Cu substituting for Mo at the coincidence interface of tetragonal MoSi2(110) with O-terminated α-quartz SiO2(0001), substituting for Mo 1.3 Å from the interface plane, one solute atom per 1.59 nm², matched at 9:7 surface cells, rotated by 19°, SiO2 strained by 4.4% and 4%; r2SCAN meta-GGA (remark: not checked against measurements; an idealized interface, with no sites tried inside the SiO2; the partner has distorted); bulk-to-segregation-site energy difference for the solute, substitutional in bulk MoSi2 as reference (negative = exothermic segregation) -3.21 eV